| compound | space group | method | remark | ratio of the lattice thermal conductivity in r2SCAN at 300 K in the best direction to that in the worst | lattice thermal conductivity in r2SCAN at 300 K in the worst direction [W/(m K)] | mean lattice thermal conductivity at 300 K by the Boltzmann equation in r2SCAN [W/(m K)] |
|---|---|---|---|---|---|---|
| Bi6IrO12 | R-3 | Boltzmann equation in r2SCAN | without scattering by spins | 1.4 | 1.59 | 1.81 |
| NbSiO<sub>4</sub> | I4<sub>1</sub>/amd | Boltzmann equation in r2SCAN | without scattering by spins | 1.6 | 17.94 | 21.27 |